Relaxed structures from a DFT study of Zn on Al's site near the interface of amorphous Al2O3 on amorphous InGaZnO4

They can include metastable forms and reference structures, such as a clean host or a free molecule. Learned potentials proposed many of the starting structures, and made any amorphous part.

A periodic cell (Al103Ga40In40O316Zn41, net moment 1 μB), relaxed in HSE06:
540
Lattice="11 11 0 -11 11 0 0 0 25.6374" pbc="T T T"
O 7.595 9.446 0.219
O -3.413 9.453 0.207
O 0.27 9.88 0.233
Ga -2.624 14.752 0.196
Ga -2.686 3.739 0.333
O 0.248 20.905 0.282
In 2.593 3.953 0.517
In 2.607 14.956 0.492
O 5.74 7.165 0.618
Zn 6.875 11.189 0.637
O -5.278 7.192 0.69
Zn -4.111 11.18 0.736
Zn -7.507 11.535 0.672
Zn 3.57 11.521 0.677
In -1.582 9.054 1.048
O -1.992 16.326 1.038
O -1.994 5.315 1.093
In -0.027 6.12 1.146
In -7.42 7.509 1.073
In 3.616 7.517 1.071
O 1.411 7.686 1.109
Ga -5.288 16.287 1.078
Ga 5.7 16.297 1.084
In -0.034 17.111 1.089
O 1.387 18.695 1.111
In -1.595 20.052 1.084
O -5.205 14.195 1.172
O 5.854 14.201 1.186
O 3.857 5.396 1.297
O 3.85 16.396 1.297
Zn -0.017 13.874 1.538
O -1.925 2.672 1.645
Zn -0.012 2.877 1.65
O -7.668 9.797 1.59
O 3.347 9.763 1.566
O -7.964 13.193 1.643
O 3.045 13.2 1.614
O -1.933 13.696 1.562
O 0.366 11.948 1.693
O 0.377 0.95 1.761
Zn 1.473 9.622 1.821
Zn -9.542 9.61 1.852
O 0.928 15.446 2.147
O 0.932 4.469 2.193
O 5.699 11.277 2.224
O -5.206 11.273 2.364
O -1.315 7.523 2.517
O -2.201 10.556 2.466
O -1.343 18.499 2.528
O 8.819 10.508 2.579
Ga -5.187 13.103 2.579
Ga 5.817 13.061 2.567
O -4.605 5.542 2.868
Zn -2.536 5.774 2.947
O -4.59 16.557 2.861
Zn -2.54 16.758 2.88
O -6.704 7.693 3.075
O 4.357 7.7 3.085
Ga -0.63 11.286 3.07
Ga 10.388 11.271 3.139
In 4.324 9.884 3.431
Ga -8.149 13.006 3.446
Ga 2.863 13.005 3.416
O 0.418 9.723 3.481
In -6.729 9.862 3.482
Zn -2.142 13.864 3.474
O 0.418 20.686 3.511
Zn -2.156 2.798 3.56
O 1.109 6.719 3.72
O 1.093 17.686 3.681
O -3.817 13.043 3.8
O 7.157 12.953 3.826
Ga -0.22 7.968 3.943
O 4.619 13.633 3.884
O -6.396 13.663 3.885
Ga 1.37 15.846 3.93
Ga 1.364 4.87 3.979
Zn 5.021 15.638 3.987
Zn -5.984 15.687 3.99
Ga -0.243 18.922 3.956
In -3.616 10.903 4.135
O -8.095 11.332 4.143
O 2.922 11.324 4.084
O -1.709 15.55 4.245
O -1.699 4.503 4.272
Zn 2.939 7.11 4.284
In -4.973 7.31 4.268
In 6.072 7.354 4.324
In 7.498 10.885 4.294
O 1.659 13.985 4.348
Zn 2.896 18.092 4.275
O 1.645 2.995 4.367
O -4.958 9.366 4.405
O 6.079 9.421 4.397
O -0.903 1.414 4.55
O -0.882 12.455 4.465
O 3.232 16.155 4.546
O 3.223 5.166 4.571
O -3.087 6.884 4.979
Zn -9.391 10.142 5.043
Zn 1.642 10.167 5.018
O -8.011 8.808 5.132
O 3.009 8.83 5.133
O -3.088 17.937 5.108
O -2.236 10.075 5.491
Ga -5.302 13.404 5.51
Ga 5.717 13.364 5.527
O -4.82 15.199 5.532
O 6.193 15.165 5.528
Zn 0.115 2.898 5.66
O -0.362 8.111 5.735
O 8.802 10.083 5.714
Zn 0.132 13.953 5.654
O -0.329 19.073 5.744
O 0.867 15.886 5.849
O 0.847 4.894 5.889
O -4.435 11.87 5.925
In -2.75 4.999 5.954
In -2.742 16.011 5.958
O -5.919 6.811 6.11
O 5.053 6.841 6.122
O 6.654 11.901 6.052
In 2.793 15.016 6.344
In 2.778 4.018 6.371
In -2.341 8.227 6.537
In -1.217 11.544 6.478
O -6.867 13.307 6.582
O 4.132 13.303 6.572
Zn 0.293 6.543 6.714
O 0.841 10.736 6.711
Zn 0.311 17.502 6.721
In -2.262 19.212 6.712
O -10.12 10.71 6.759
In 9.827 11.504 6.755
In -7.101 8.267 6.931
In 3.904 8.32 6.948
O -1.264 13.603 7.027
O -1.264 2.592 7.097
Zn -8.248 11.91 7.098
Zn 2.738 11.923 7.118
O 1.488 2.516 7.184
O 1.494 13.535 7.183
O -6.822 10.364 7.297
O 4.184 10.403 7.326
Zn -5.363 5.373 7.38
O -1.608 6.318 7.355
Zn -5.365 16.4 7.383
O -1.558 17.237 7.386
O 1.738 7.703 7.616
O 1.795 18.635 7.6
In -4.627 10.813 7.655
O -3.56 4.442 7.787
O -3.935 8.807 7.772
In 6.438 10.83 7.784
O -3.569 15.439 7.794
O 7.055 8.811 7.864
Ga 0.83 9.317 7.918
Ga 0.85 20.233 7.897
O 3.989 4.486 7.99
O 3.98 15.489 7.988
O -2.561 11.426 8.133
O 8.465 11.43 8.409
In -2.91 13.563 8.501
In 8.068 13.578 8.549
Ga -6.583 13.713 8.547
Ga 4.379 13.72 8.548
O -0.845 19.898 8.52
O -4.915 12.886 8.646
O -0.856 9.082 8.657
O 6.055 12.922 8.668
In 0.24 3.049 8.797
In 0.246 14.033 8.801
Zn -2.456 5.557 8.997
O -6.777 8.303 9.027
Zn -2.43 16.506 9.031
O 4.206 8.335 9.054
O -7.646 12.146 9.091
O 3.316 12.183 9.111
Ga -7.102 10.19 9.191
Ga 3.89 10.231 9.21
O -5.067 6.094 9.279
O 5.908 6.116 9.278
O -9.017 9.738 9.335
O 1.979 9.782 9.355
O -0.048 1.087 9.469
O -0.031 12.109 9.542
O -1.551 3.859 9.643
Zn 2.258 7.604 9.579
In -4.687 8.135 9.609
O -1.556 14.785 9.642
Zn 2.249 18.564 9.577
In 6.301 8.137 9.682
O -5.277 10.36 9.777
O 5.669 10.429 9.867
O 1.64 3.944 10.008
In -1.629 10.936 9.969
Zn -9.331 11.518 10.044
O 1.634 14.939 10.027
Zn 1.667 11.529 10.143
Ga -1.028 18.956 10.13
O -2.681 7.098 10.22
Ga -1.01 7.936 10.157
O -2.672 18.062 10.238
Ga 4.694 5.306 10.364
O 0.48 6.947 10.405
In 9.379 11.209 10.441
O -6.504 14.449 10.363
O 4.484 14.436 10.384
Ga 4.699 16.291 10.364
O 0.474 17.966 10.425
Zn -4.85 12.22 10.534
Zn 6.027 12.362 10.58
O -2.906 12.506 10.58
O 7.964 12.732 10.679
O 3.203 6.429 10.778
O 3.223 17.417 10.758
Ga 2.844 3.053 11.16
Ga 2.822 14.071 11.206
O -1.265 9.4 11.315
O -1.287 20.384 11.336
In 1.191 5.357 11.615
O -8.862 12.446 11.63
In 1.136 16.357 11.631
In -1.846 3.066 11.71
O 2.162 12.449 11.716
In -1.804 13.852 11.732
O -7.591 9.346 11.801
O 3.391 9.373 11.86
O -5.571 5.924 12.031
O 5.424 5.941 12.032
Zn -3.501 6.369 11.975
Ga -6.764 7.51 11.965
Ga 4.215 7.529 11.995
O -5.084 8.463 11.974
O 5.9 8.483 11.982
Zn -3.444 17.293 11.989
O -5.765 12.196 12.199
O -0.042 3.694 12.293
O 5.224 12.237 12.294
O -0.057 14.694 12.291
Zn -5.989 10.31 12.393
Zn 5.022 10.338 12.382
O -2.898 15.524 12.384
O -0.932 1.035 12.529
O 2.803 4.244 12.533
O -2.904 4.645 12.467
O 2.794 15.295 12.549
O -0.878 12.094 12.798
Ga 0.88 1.285 12.935
Ga -1.211 8.993 13.119
Ga 0.941 12.293 13.068
O -2.692 7.792 13.247
Ga -1.212 19.959 13.166
Ga -8.712 9.107 13.268
Ga 2.29 9.146 13.343
O -2.701 18.773 13.255
Zn 4.335 4.895 13.417
O 0.537 8.323 13.431
O 0.54 19.308 13.413
O 3.235 7.372 13.519
Zn 4.326 15.92 13.457
O 3.267 18.362 13.496
O 0.566 5.645 13.635
Ga -5.079 13.021 13.647
Ga 5.937 13.051 13.732
O -3.237 13.178 13.74
O 0.485 16.671 13.651
Ga -4.311 8.452 13.79
Ga 6.686 8.454 13.804
O -9.456 10.78 13.78
O 7.798 13.222 13.805
O 1.551 10.783 13.929
O -5.155 14.821 13.993
O 5.859 14.856 14.044
Al -3.278 15.052 14.038
Al 0.054 4.025 14.091
Al -3.273 4.102 14.101
O -4.745 10.201 14.073
O 6.251 10.207 14.096
Al 0.047 15.023 14.085
O 0.832 2.431 14.329
O 0.979 13.533 14.368
Al 0.65 7.015 14.641
O -1.522 9.985 14.616
O 9.496 9.992 14.654
Al 0.608 18.04 14.667
In -1.7 12.129 14.792
In 9.293 12.086 14.782
O -1.597 14.769 14.836
O -1.581 3.867 14.862
O -7.863 9.278 15.043
O -3.56 16.601 14.988
O -3.555 5.604 15.089
O 3.1 9.246 15.128
O -5.259 7.626 15.24
O 5.692 7.609 15.218
O 4.106 5.698 15.334
Al -7.371 7.54 15.31
Al 3.632 7.518 15.326
O -5.698 12.447 15.331
O 5.306 12.477 15.413
O 4.102 16.728 15.376
Al -9.05 10.492 15.506
O -0.792 7.269 15.606
O 1.964 6.784 15.749
Al 1.95 10.471 15.671
Al 6.174 10.948 15.699
Al -4.81 10.951 15.666
O 1.963 17.814 15.721
O -0.806 18.324 15.653
O 3.054 3.402 15.774
Al -5.189 16.696 15.795
Al -5.201 5.724 15.856
O 3.044 14.46 15.907
Al 1.385 2.523 16.049
O 0.675 4.269 16.009
Al -2.345 6.517 16.049
O 0.621 15.314 16.02
Al -2.37 17.54 15.974
Al 2.446 5.054 16.063
Al -1.168 9.002 16.055
Al 1.387 13.566 16.113
Al 2.374 16.094 16.116
O -3.183 11.375 16.225
O 7.808 11.364 16.235
Al -1.194 20.058 16.232
O 0.551 20.692 16.246
O 8.106 8.256 16.291
O -8.758 12.008 16.258
O 2.228 12.039 16.335
Al -6.4 13.783 16.336
O -2.806 8.263 16.379
O 0.46 9.697 16.38
Al 4.575 13.794 16.443
O -0.502 1.895 16.483
O -0.472 12.932 16.538
Al -1.212 3.599 16.667
Al -1.183 14.653 16.666
O -5.237 15.097 16.715
O -5.442 9.775 16.809
O 5.512 9.76 16.806
O 5.719 15.136 16.808
Al -4.482 8.231 16.944
Al 6.465 8.205 16.922
O -2.088 16.206 17.126
O -2.064 5.19 17.214
O 8.058 13.871 17.236
O -7.048 7.704 17.276
O 3.942 7.673 17.295
O -2.904 13.858 17.276
O -4.366 6.407 17.398
O -4.408 17.371 17.361
Al -3.733 4.388 17.627
Al -3.714 15.384 17.581
O -8.226 10.229 17.723
O 2.715 10.193 17.701
O 2.501 5.209 17.838
Al -6.795 9.342 17.848
Al 4.164 9.32 17.843
Al -3.098 12.202 17.78
Al 7.875 12.216 17.776
O -6.686 12.96 17.855
O 2.284 16.307 17.895
Al 1.012 20.63 17.948
O 1.542 2.587 18.02
O 4.272 12.968 17.958
Al 0.973 9.61 18.087
Al -8.337 12.081 18.085
O 1.523 13.625 18.086
Al 2.615 12.087 18.161
O -0.985 20.293 18.163
Al 2.704 6.878 18.318
Al 2.71 17.944 18.32
O 1.361 19.006 18.448
O -0.658 3.552 18.474
O -0.655 14.644 18.506
Al -0.118 1.811 18.595
Al 1.147 4.311 18.646
O 1.364 7.972 18.556
O -0.815 9.125 18.577
O 6.467 11.572 18.638
Al -0.126 12.835 18.606
O -4.257 8.51 18.728
O 6.699 8.476 18.703
O -4.503 11.563 18.666
O -10.164 11.195 18.793
O 0.853 11.236 18.826
O -1.688 11.864 18.783
O 9.29 11.922 18.778
O 0.131 5.773 18.907
Al 1.157 15.283 18.853
Al -3.861 17.759 19.131
Al -1.535 5.078 19.207
Al -3.788 6.797 19.166
Zn -0.404 18.503 19.182
O -3.531 4.774 19.343
O -2.05 6.86 19.345
Al -0.303 7.465 19.285
O -3.615 15.712 19.32
Al -5.885 12.547 19.399
Al -1.632 15.971 19.449
O -2.147 17.714 19.398
Al 9.476 10.342 19.527
Al 5.107 12.544 19.485
O -6.429 9.387 19.64
O 4.531 9.366 19.625
Al -1.518 10.341 19.66
O 0.159 16.597 19.747
Al -4.607 9.979 19.791
Al 6.37 9.978 19.764
O -7.608 11.958 19.836
O 3.434 6.74 19.932
O 3.309 11.911 19.906
O 3.517 17.755 19.881
O 1.862 4.236 20.346
O 0.463 1.924 20.39
O -5.023 6.417 20.39
O 5.913 6.391 20.369
O 8.01 10.159 20.431
O 0.479 12.954 20.437
O -5.075 13.822 20.431
O 2.145 15.097 20.368
O -3.002 10.174 20.525
O 5.972 13.838 20.474
Al -6.154 7.784 20.725
Al 4.829 7.783 20.725
Al -10.028 11.21 20.663
Al 0.982 11.222 20.707
Al -4.913 15.637 20.783
Al 6.166 15.654 20.821
O -1.225 4.714 20.93
O 2.065 9.764 20.851
O -8.839 9.868 20.893
Al 3.751 10.49 20.934
Al -7.193 10.578 20.92
O -5.416 11.369 20.9
O 5.563 11.38 20.867
Al 2.931 5.474 21.05
O 0.116 7.488 21.009
Al 2.969 16.525 21.027
O 0.129 19.066 20.974
O -0.54 21.326 20.983
O -0.549 10.398 21.081
O -1.467 15.356 21.087
O 6.194 8.815 21.42
Al 1.279 2.981 21.472
O -4.819 8.799 21.466
Al 1.445 13.919 21.491
O 4.338 4.558 21.644
Al 0.023 16.515 21.641
O 4.393 15.656 21.709
Al 0.056 5.781 21.794
Al 1.68 8.164 21.768
Al -4.527 12.706 21.754
Al 6.607 12.685 21.821
Al 1.732 19.301 21.813
O 1.67 17.407 21.871
O -7.381 8.16 22.029
O 3.611 8.209 22.006
Al -3.388 9.531 22.122
Al 7.606 9.64 22.073
O 1.813 6.263 22.154
O -3.786 4.859 22.322
O -2.865 13.133 22.315
O 8.284 13.347 22.252
O -3.926 15.737 22.332
Al -2.096 4.195 22.397
O -10.059 11.53 22.475
O 1.013 11.489 22.532
O -8.328 13.438 22.499
O 2.784 13.398 22.549
Al -2.363 14.876 22.454
O 0.402 3.939 22.634
O 0.597 14.99 22.576
O 3.873 10.883 22.748
Al -0.364 10.198 22.846
O -7.132 10.935 22.759
O -1.036 17.188 22.837
Al -0.402 21.272 22.833
O -1.912 8.997 22.929
Al -6.889 14.355 22.931
Al 4.182 14.394 22.939
O 9.065 9.143 22.955
O 6.993 11.112 22.961
O -1.204 5.912 23.084
O -3.957 10.968 23.142
O -5.453 13.319 23.131
O 5.651 13.435 23.135
O 0.801 8.85 23.272
Al -8.577 11.824 23.281
Al 2.491 11.807 23.33
O 0.821 19.976 23.311
O 5.06 6.439 23.605
Al 4.17 7.898 23.631
Al -4.394 5.736 23.741
O -5.94 6.43 23.697
Al -6.846 7.873 23.661
Al 5.369 10.803 23.697
Al -4.401 16.737 23.725
Al -1.658 18.509 23.678
Al -1.704 7.426 23.764
Al -5.683 10.799 23.776
Al -2.644 12.147 23.803
Al 8.707 12.73 23.878
O -1.087 11.368 24.135
O -1.701 14.777 24.134
O -3.361 18.139 24.14
O -1.686 3.534 24.224
O -3.403 7.155 24.198
O 5.405 9.106 24.221
O 9.996 11.533 24.178
Al 0.094 14.913 24.241
Al 0.105 3.896 24.337
O -5.66 9.101 24.273
O -6.945 14.465 24.689
O 4.095 14.49 24.701
O 2.858 8.037 24.763
O 2.818 19.013 24.761
O -8.895 11.499 24.939
Al 1.068 8.376 25.01
O 2.133 11.502 24.98
Al -5.304 13.614 25.048
Al 5.731 13.628 25.03
Al 1.033 19.417 25.018
O -4.275 4.606 25.136
O -4.299 15.575 25.109
O 1.015 5.1 25.215
O -0.712 7.641 25.214
Al -4.443 8.193 25.201
Al 6.605 8.185 25.156
O 5.185 11.798 25.165
O -3.517 12.882 25.158
O 7.507 12.932 25.187
O 0.452 13.503 25.23
O 1.025 16.062 25.188
O -0.723 18.676 25.197
O -5.831 11.78 25.25
O 0.56 2.545 25.36
Al 0.411 0.725 25.519
Al 0.407 11.704 25.469
